DFT results

Task: estimate the r2SCAN+rVV10 result for Ba2AgGaS4 in P21/c.
Answer: bulk modulus 50 GPa

Q: What does r2SCAN meta-GGA give for Al2Pd9Hf in P4/mmm, no. 123?
A: The bulk modulus is 184 GPa.

Q: What does r2SCAN+rVV10 give for SrLaAgTe3 in P21/m?
A: The bulk modulus is 37 GPa.

Task: estimate the r2SCAN meta-GGA result for BiInRh in F-43m, no. 216.
Answer: bulk modulus 99 GPa

Q: What does r2SCAN meta-GGA give for Ca2BaGe3O9 in P-1, no. 2?
A: The bulk modulus is 80 GPa.

Q: What does r2SCAN meta-GGA give for PtAg2Zn in P4/mmm?
A: The bulk modulus is 145 GPa.

Q: What does r2SCAN meta-GGA give for MgPd4Pt2 in C2/m?
A: The bulk modulus is 183 GPa.

Task: estimate the r2SCAN meta-GGA result for Cu7Pd2Ca3 in R-3m, no. 166.
Answer: bulk modulus 91 GPa

Q: What does r2SCAN+U give for MoBa2O4 in Immm, no. 71?
A: The bulk modulus is 122 GPa.

Task: estimate the r2SCAN meta-GGA result for AlGaMn4C2 in P-6m2, no. 187.
Answer: bulk modulus 166 GPa

Q: What does r2SCAN+rVV10 give for In2Ag2Te3Se in C2, no. 5?
A: The bulk modulus is 46 GPa.

Task: estimate the r2SCAN meta-GGA result for In7Pt2Zr in I4/mmm, no. 139.
Answer: bulk modulus 97 GPa

Q: What does r2SCAN meta-GGA give for Nb5Ta3 in P4/mmm, no. 123?
A: The bulk modulus is 184 GPa.

Q: What does r2SCAN+rVV10 give for C4H10Bi in P2_1/c, no. 14?
A: The bulk modulus is 10 GPa.

Task: estimate the r2SCAN meta-GGA result for Fe4VHf in F-43m, no. 216.
Answer: bulk modulus 149 GPa

Task: estimate the r2SCAN meta-GGA result for CuYSi in P-6m2, no. 187.
Answer: bulk modulus 103 GPa